Simulation summary

According to HSE06, MgBeSi2N4 (I-4, no. 82) has a theoretical Eg of 4.59 eV. According to r2SCAN+rVV10, W8Mo5Te26 (Ama2) has a volume per atom of 27.0 Å³/atom. According to r2SCAN+rVV10, GaTi4VO12 (Pmma, no. 51) has a formation energy from the elements of -3.01 eV/atom. At the r2SCAN level, a Nb6Ni16Ge3As4(10-14) slab (R-3m, no. 166) (spin-paired calculation) shows a surface energy γ of 1.86 J/m^2. At the r2SCAN level, TlTi5O4Te2 (P4/mmm, no. 123) shows a net spin moment of 0.00 μB per atom. According to r2SCAN, PtGa (P4/mmm, no. 123) has a crystallographic density Dx of 14.81 g/cm^3, a cohesive energy (E_coh) of 4.75 eV/atom and a DOS at the Fermi level of 0.379 per eV per atom. At the r2SCAN level, Ni2Al3Si (P-3m1, no. 164) shows a net spin moment of 0.00 μB per atom. According to r2SCAN, SrGeTe2 (R-3m, no. 166) has a formation energy from the elements of -0.92 eV/atom. According to DD-r2SCANH with spin-orbit coupling, Tl4TiS4 (P-43m) has a DD-r2SCANH minimum direct gap minus fundamental gap of 0.27 eV. At the r2SCAN level, HgBe2Te3 (I-4m2, no. 119) shows a theoretical direct band gap of 1.54 eV. At the r2SCAN level, ZrGeTe (P4/nmm, no. 129) shows a formation energy from the elements of -0.89 eV/atom. At the r2SCAN level, Rb2AlBO4 (F-43m, no. 216) shows a crystallographic density Dx of 4.35 g/cm^3, a decomposition energy ΔEd (compound minus competing phases) of 95 meV atom⁻¹ and a cohesive energy (E_coh) of 5.35 eV/atom. At the HSE06 level, B7C4N7 (Cc, no. 9) shows a theoretical direct band gap of 1.82 eV. At the r2SCAN level, ThGeO (Cmcm, no. 63) shows a decomposition energy ΔEd (compound minus competing phases) of -2 meV atom⁻¹ and a DOS at the Fermi level of 0.16 per eV per atom. According to r2SCAN+rVV10, a low-temperature Li3AsO4(120) slab has a surface energy γ of 0.70 J/m^2. According to r2SCAN, Ti8Ta24CuHg7 (P4mm, no. 99) has a formation energy from the elements of -0.02 eV/atom. According to r2SCAN, HfV2N3 (Immm, no. 71) has an incompressibility of 252 GPa. According to r2SCAN, a Ca2MnO4(111) slab (Pbam, no. 55) has an ionization energy of 3.63 eV. At the r2SCAN level, Mg4Ir7Si6 (Im-3m, no. 229) shows a volume per atom of 14.8 Å³/atom. At the r2SCAN level, a hydrogen interstitial defect in TiMoC2 (R-3m, no. 166) shows an E_bind (single H interstitial) of -1.26 eV, a lattice volume expansion due to a single hydrogen interstitial of 3.9 Å³ and a difference in total cell magnetic moment (with minus without one interstitial H atom) of 0.00 μB. According to r2SCAN, W3TeS5 (R3m) has a crystallographic density Dx of 7.68 g/cm^3, a decomposition energy ΔEd (compound minus competing phases) of 55 meV atom⁻¹ and a cohesive energy (E_coh) of 5.26 eV/atom. At the r2SCAN level, Co16Si7BP8 (P1, no. 1) (slab: large) (remark: +0.11 eV on another face) shows a r2SCAN adsorption energy difference (H2O minus NH3) of 0.47 eV. Experiment gives WO3 (P21/c) a bulk modulus of 27 GPa. At the r2SCAN level, WO3 (R3c, no. 161) shows an incompressibility of 41 GPa. At the r2SCAN level, the (100) surface of Sr2Si3O8 (P21) shows a surface energy γ of 0.85 J/m^2.